ordered Zr₀.₅Ti₀.₅Si₂ (#12) by SG4 -> enthalpy of formation -0.55 eV atom⁻¹
YAlTe₂ (#6) by DFT-r2SCAN -> enthalpy of formation -1.07 eV atom⁻¹
ordered InAs₀.₈₇₅Sb₀.₁₂₅ (#115) by DFT-r2SCAN -> enthalpy of formation -0.36 eV atom⁻¹
ordered Hf₀.₅Ti₀.₅Ni₂ (#216) by SCAN (remark: doubtful: it includes the strain energy of another functional's geometry) -> enthalpy of formation -0.45 eV atom⁻¹
Li₁₂Bi₃Sb (#221) by DFT-r2SCAN -> enthalpy of formation -0.67 eV atom⁻¹
KNaS₂O₅ (#11) by DFT-r2SCAN -> enthalpy of formation -1.64 eV atom⁻¹
LaMoN₃ (#11) by PET-OMAD-S (machine-learned potential) -> enthalpy of formation -0.83 eV atom⁻¹
In3Ga2AlSb6 (P-4m2) by DFT-PBEsol -> enthalpy of formation -0.08 eV atom⁻¹
TaRu₃ (#221) by DFT-HSE06 (remark: doubtful: it includes the strain energy of another functional's geometry) -> enthalpy of formation -0.25 eV atom⁻¹
TaRhAl (#74) by DFT-PBEsol -> enthalpy of formation -0.56 eV atom⁻¹
barium indium oxide (#123) by MS2 (remark: doubtful: it includes the strain energy of another functional's geometry) -> enthalpy of formation -2.07 eV atom⁻¹
NiCuZnAl (#99) by MS-PBEl -> enthalpy of formation -0.34 eV atom⁻¹
ordered Na₀.₅Cs₀.₅TaS₂ (#164) by PET-MAD-S 1.6 (machine-learned potential) -> enthalpy of formation -1.33 eV atom⁻¹
Y₄SiSeS₂ (#10) by DFT-HSE06 (remark: doubtful: it includes the strain energy of another functional's geometry) -> enthalpy of formation -1.89 eV atom⁻¹
CaRuAs (P-6m2) by RPA@r²SCAN -> enthalpy of formation -0.44 eV atom⁻¹
dimolybdenum nitride (#162) by DFT-HSE06 (remark: doubtful: it includes the strain energy of another functional's geometry) -> enthalpy of formation -0.24 eV atom⁻¹; vs experiment: Mo2N (phase not stated): formation enthalpy = -19.5 kcal/mol (298.15 K, combustion calorimetry)